Simulation summary

TaNb5 (space group C2/m) by DFT-PBEsol => volume 17.5 Å³ per atom
ordered Sr0.5Ca1.5Ag3Ga (space group R3m) by PET-OMat-S (machine-learned potential) => bulk modulus 49 GPa
ordered GaAs0.25P0.5Sb0.25 (space group I-4) by GFN1-xTB (tight binding) => longitudinal speed of sound in a polycrystal 4.763 km/s, transverse speed of sound in a polycrystal 2.596 km/s, elastic Debye temperature 297.9 K
CuZrP2 (space group P4/nmm) by DFT-HSE06 (remark: doubtful: the average over energy may be far from the value at the Fermi level itself, and can even change the other way) => density of states within about 0.2 eV of the Fermi level 0.262 states/eV per atom
FeNbF6 (space group Fm-3m), +1% biaxial strain parallel to (001), zero out-of-plane strain by DFT-PBEsol (remark: without LO-TO splitting) => highest zone-center phonon 539 cm⁻¹
BiGaO3 (space group Cm), pressure: 3 GPa by r2SCAN+D3(BJ)-ATM => static dielectric constant 54.8
PdNiSi2 (space group P4/mmm) by DFT (LDA) => density of states within about 0.2 eV of the Fermi level 0.395 states/eV per atom, mean Fermi velocity 6.283 10⁵ m/s
MgScIrNi (space group F-43m) by vdW-DF-cx => density of states within about 0.2 eV of the Fermi level 0.371 states/eV per atom, mean Fermi velocity 4.095 10⁵ m/s
AcAgOSe (space group P4/nmm) by DFT-PBEsol => elastic constant C13 53.31 GPa, elastic constant C33 80.84 GPa, elastic constant C44 36.09 GPa, Poisson's ratio (Hill average) 0.288, longitudinal speed of sound in a polycrystal 3.724 km/s, transverse speed of sound in a polycrystal 2.032 km/s
AgHg2GaS4 (space group I-42m) by mTASK => hole mass (harmonic mean over directions) 0.502 m_e
In4Ga2P3As3 (space group P3m1), pressure: 2 GPa by PBEsol+D3 (remark: doubtful: the gap is so narrow that the bands may be crossed or inverted) => theoretical band gap 0.10 eV
ordered In0.5Al0.5P0.25As0.75 (space group Cm) by Hartree-Fock => volume 25.7 Å³ per atom
Ta5NbN6 (space group Imm2) by LAK => volume 11.7 Å³ per atom
ScSeF (space group C2/m) by MACE-MPA-0+D3(BJ) (machine-learned potential) => lowest optical phonon at the zone centre (negative if imaginary) 86.94 cm⁻¹
MgLaAgP2 (space group P3m1), keeping the MgLaAuP2 lattice by DFT-r2SCAN => mean distance to the nearest neighbour 2.658 Å, mean distance from the Ag site to its 4 nearest neighbours 2.609 Å
TiAg5 (space group P-62m) by DFT-HSE06 => volume 17.3 Å³ per atom
GdOF (space group R-3m) by r2SCANh => largest spin moment on one atom 6.942 μB
Al3NP2 (space group Imm2) by vdW-DF2 => bulk modulus 94 GPa
WCuPtNi (space group I-4m2) by PET-OMat-S (machine-learned potential) => volume 13.5 Å³ per atom
Ti4PdInC2 (space group P-6m2), keeping the Ti4CuInC2 lattice by SCAN => density of states within about 0.2 eV of the Fermi level 0.657 states/eV per atom
WNi3In2 (space group P4/mmm), on the lattice of WNi3Mg2 by DFT-HSE06 => theoretical band gap 0.00 eV
InTlAl3Sb5 (space group Imm2) by DFT-r2SCAN => electron effective mass 0.05 electron masses
Zr2Co (space group I4/mcm) by HISS => density of states within about 0.2 eV of the Fermi level 0.711 states/eV per atom
BAl4AsSb4 (space group R3m) by PET-OMAD-S (machine-learned potential) (remark: without LO-TO splitting) => highest zone-center phonon 547 cm⁻¹
Ti2Sn (space group P-62m) by optPBE-vdW => theoretical band gap 0.00 eV
In2S3 (space group Imm2), uniaxial strain ∥ [100]: +2%, transverse dimensions constant by DFT-PBEsol (remark: doubtful) => mean electronic relative permittivity 6.479, long-wavelength refractive index (mean over directions) 2.545; vs experimental value: In2S3 (γ, P-3m1): refractive index 3.06 (300 K, As-doped); unstrained In2S3 (I41/amd): electronic permittivity 6.5
ordered CsLiS0.5Se0.5 (space group P4mm) by DFT-r2SCAN (remark: doubtful) => electron effective mass 0.66 electron masses
ordered Sc0.6Ga0.2Al0.2N (space group I4mm) by PET-MAD-S 1.6 (machine-learned potential) => volume 10.4 Å³ per atom
ordered Cs0.5Rb1.5Se (space group P-4m2) by DFT-HSE06 => highest zone-centre vibration of the computed cell 106.6 cm⁻¹
Zr2Al (space group I4/mcm), +4.5% uniaxial strain along [100], other dimensions held by EAM (force field) (remark: without LO-TO splitting) => highest zone-center phonon 352 cm⁻¹
ordered Cu2Si0.5Ge0.5Te3 (space group Cm) by PET-OMat-S (machine-learned potential) => volume 27.1 Å³ per atom
ZrTiSi (space group I4/mmm) by WC => theoretical band gap 0.00 eV